First-principles data

Q: What does GGA-PBE give for the (110) surface of PdNiGe2 (Pmm2) (4.8 Å film)?
A: The mean distance to the nearest neighbour is 2.447 Å, the distance between the film's outermost nuclei is 2.693 Å and the shortest distance between two atoms is 2.365 Å.

Task: estimate the GGA-PBEsol result for the (10$\bar{1}$1) surface plane of Au$_2$In$_3$Sn (R$\bar{3}$m, rhombohedral) (12.0 Å slab).
Answer: mean distance to the nearest neighbour 2.795 Å, distance between the film's outermost nuclei 11.48 Å and shortest distance between two atoms 2.685 Å

Q: What does rev-vdW-DF2 give for a sheet of Ge$_2$Al$_2$S$_5$ (P$\bar{3}$m1, trigonal) (2L)?
A: The mean distance to the nearest neighbour is 2.516 Å, the height between the outermost atoms is 27.15 Å and the mean spacing of the layers is 15.14 Å.

Q: What does GGA-PBE give for the (1 0 0) surface plane of PdPb$_2$ (I4/mcm, tetragonal) (10.5 Å slab)?
A: The mean distance to the nearest neighbour is 2.876 Å, the distance between the film's outermost nuclei is 9.278 Å and the shortest distance between two atoms is 2.831 Å.

Q: What does GGA-PBE give for the (1 1 1) surface plane of L12 HfRh$_3$ (9.1 Å slab)?
A: The mean distance to the nearest neighbour is 2.699 Å, the distance between the film's outermost nuclei is 6.721 Å and the shortest distance between two atoms is 2.692 Å.

Q: What does rVV10 give for a sheet of VCr2Se2Te4 (C2/m) (1 layer)?
A: The mean distance to the nearest neighbour is 2.595 Å, the height between the outermost atoms is 3.628 Å, the lattice constant a is 3.611 Å and the lattice constant b is 18.79 Å.

Q: What does GGA-PBE give for the (0 0 1) surface plane of TaNb$_2$C$_3$ (Immm, orthorhombic) (19.0 Å slab)?
A: The mean distance to the nearest neighbour is 2.198 Å, the distance between the film's outermost nuclei is 17.38 Å and the shortest distance between two atoms is 2.090 Å.

Q: What does PBE+D3(BJ) give for a sheet of La$_2$PI$_2$ (P$\bar{3}$m1, trigonal) (number of layers: 1)?
A: The mean distance to the nearest neighbour is 3.076 Å, the height between the outermost atoms is 7.498 Å and the lattice constant a is 4.279 Å.

Q: What does GGA-PBE give for the (11$\bar{2}$0) surface plane of ZnGeN$_2$ (R3m, rhombohedral) (6.4 Å slab)?
A: The mean distance to the nearest neighbour is 1.856 Å, the distance between the film's outermost nuclei is 5.375 Å and the shortest distance between two atoms is 1.760 Å.

Q: What does GGA-PBEsol give for the (11$\bar{2}$0) surface plane of ordered LiTa$_{0.5}$Nb$_{0.5}$O$_3$ (R$\bar{3}$, rhombohedral) (10.3 Å slab)?
A: The mean distance to the nearest neighbour is 1.889 Å, the distance between the film's outermost nuclei is 9.748 Å and the shortest distance between two atoms is 1.768 Å.

Task: estimate the r²SCAN result for the (10-11) surface of ilmenite CdTiO3 (R-3) (17.4 Å film).
Answer: mean distance to the nearest neighbour 1.937 Å, distance between the film's outermost nuclei 16.81 Å and shortest distance between two atoms 1.765 Å

Task: estimate the GGA-PBEsol result for the (10$\bar{1}$0) surface plane of NiAs-type CrSb (6.8 Å slab).
Answer: mean distance to the nearest neighbour 2.675 Å, distance between the film's outermost nuclei 5.676 Å and shortest distance between two atoms 2.675 Å

Q: What does rev-vdW-DF2 give for a sheet of Ni$_3$Cl$_5$Br (Cm, monoclinic) (2L)?
A: The mean distance to the nearest neighbour is 2.399 Å, the height between the outermost atoms is 8.640 Å and the mean spacing of the layers is 5.817 Å.

Task: estimate the GGA-PBEsol result for the (1 0 0) surface plane of MgAg$_3$ (I4/mmm, tetragonal) (4.1 Å slab).
Answer: mean distance to the nearest neighbour 2.818 Å, distance between the film's outermost nuclei 2.168 Å and shortest distance between two atoms 2.800 Å

Task: estimate the GGA-PBEsol result for the (110) surface of RhPt (P4/mmm) (9.6 Å film).
Answer: mean distance to the nearest neighbour 2.683 Å, distance between the film's outermost nuclei 7.618 Å and shortest distance between two atoms 2.667 Å

Q: What does r²SCAN give for the (1 0 0) surface plane of FeB-type HfSi (10.2 Å slab)?
A: The mean distance to the nearest neighbour is 2.545 Å, the distance between the film's outermost nuclei is 8.637 Å and the shortest distance between two atoms is 2.423 Å.

Task: estimate the GGA-PBEsol result for the (110) surface of B2 NiAl (Pm-3m) (4.0 Å film).
Answer: mean distance to the nearest neighbour 2.454 Å, distance between the film's outermost nuclei 2.198 Å and shortest distance between two atoms 2.454 Å

Q: What does GGA-PBE give for the (0 1 0) surface plane of Rb$_2$NiTe$_2$ (Immm, orthorhombic) (8.2 Å slab)?
A: The mean distance to the nearest neighbour is 2.909 Å, the distance between the film's outermost nuclei is 6.710 Å and the shortest distance between two atoms is 2.557 Å.

Q: What does GGA-PBE give for the (11$\bar{2}$0) surface plane of ordered AlP$_{0.2}$As$_{0.8}$ (R3m, rhombohedral) (8.0 Å slab)?
A: The mean distance to the nearest neighbour is 2.425 Å, the distance between the film's outermost nuclei is 6.601 Å and the shortest distance between two atoms is 2.335 Å.

Task: estimate the r²SCAN result for the (1 0 0) surface plane of Mo$_2$CSi (Pmn2$_1$, orthorhombic) (6.0 Å slab).
Answer: mean distance to the nearest neighbour 2.089 Å, distance between the film's outermost nuclei 4.753 Å and shortest distance between two atoms 1.900 Å

Task: estimate the r²SCAN result for the (100) surface of BeCdSn2P4 (I-4) (11.3 Å film).
Answer: mean distance to the nearest neighbour 2.323 Å, distance between the film's outermost nuclei 11.12 Å and shortest distance between two atoms 2.169 Å

Task: estimate the GGA-PBEsol result for the (11-20) surface of MgZnO2 (R3m) (9.7 Å film).
Answer: mean distance to the nearest neighbour 1.926 Å, distance between the film's outermost nuclei 8.104 Å and shortest distance between two atoms 1.848 Å

Task: estimate the GGA-PBEsol result for the (111) surface of AuIn2 (Fm-3m) (11.3 Å film).
Answer: mean distance to the nearest neighbour 2.836 Å, distance between the film's outermost nuclei 9.537 Å and shortest distance between two atoms 2.833 Å

Q: What does PBE+D3(BJ) give for a sheet of ordered Zr$_{0.75}$Ti$_{0.25}$Se$_2$ (Pmm2, orthorhombic) (2L)?
A: The mean distance to the nearest neighbour is 2.559 Å, the height between the outermost atoms is 13.76 Å and the mean spacing of the layers is 7.725 Å.

Task: estimate the r²SCAN result for the (010) surface of Ga2Al2P3As (Cm) (7.9 Å film).
Answer: mean distance to the nearest neighbour 2.343 Å, distance between the film's outermost nuclei 6.476 Å and shortest distance between two atoms 2.314 Å

Task: estimate the GGA-PBEsol result for the (1 1 1) surface plane of Pd (4.5 Å slab).
Answer: mean distance to the nearest neighbour 2.741 Å, distance between the film's outermost nuclei 2.252 Å and shortest distance between two atoms 2.741 Å

Task: estimate the GGA-PBEsol result for the Cd₂AsBr (11-20) surface (P3m1) (6.2 Å film).
Answer: mean distance to the nearest neighbour 2.669 Å, distance between the film's outermost nuclei 4.481 Å and shortest distance between two atoms 2.605 Å

Q: What does LDA give for the (0001) surface plane of alpha-quartz GeO$_2$ (5.6 Å slab)?
A: The mean distance to the nearest neighbour is 1.688 Å, the distance between the film's outermost nuclei is 4.522 Å and the shortest distance between two atoms is 1.623 Å.

Q: What does GGA-PBEsol give for the (1 0 1) surface plane of KFe$_2$As$_2$ (I4/mmm, tetragonal) (7.1 Å slab)?
A: The mean distance to the nearest neighbour is 2.490 Å, the distance between the film's outermost nuclei is 6.113 Å and the shortest distance between two atoms is 2.265 Å.

Task: estimate the r²SCAN result for the (010) surface of Zr2NbCN2 (Imm2) (9.0 Å film).
Answer: mean distance to the nearest neighbour 2.179 Å, distance between the film's outermost nuclei 6.941 Å and shortest distance between two atoms 2.058 Å

Task: estimate the GGA-PBEsol result for the (1 1 0) surface plane of AlCu (P4/mmm, tetragonal) (7.9 Å slab).
Answer: mean distance to the nearest neighbour 2.549 Å, distance between the film's outermost nuclei 6.123 Å and shortest distance between two atoms 2.510 Å

Q: What does GGA-PBE give for the (11$\bar{2}$0) surface plane of ScNbC$_2$ (R$\bar{3}$m, rhombohedral) (6.4 Å slab)?
A: The mean distance to the nearest neighbour is 2.091 Å, the distance between the film's outermost nuclei is 4.737 Å and the shortest distance between two atoms is 2.031 Å.